At the RPBE level, Mn diffusion along the symmetric tilt grain boundary of hcp Ru with boundary plane (10-11) and tilt axis [1-210] (remark: the same calculation in r2SCAN missed its lab check) shows an energy of substitutional Mn above the most favourable Mn configuration there of 0.00 eV, an energy of the Mn–vacancy pair on the Ru lattice sites above the Mn ground-state configuration there of 1.85 eV and a relative energy of the Mn interstitial or interstitialcy, referenced to the most stable Mn state there of 3.62 eV.